Simulation summary

crystal, symmetry, method, result
2H-LaBr2, P63/mmc, r2SCAN+rVV10, K0 21 GPa
LiDyGe, P-62m, r2SCAN, C11 116 GPa; C12 28.5 GPa; C13 39.0 GPa; C33 145 GPa; C44 66.3 GPa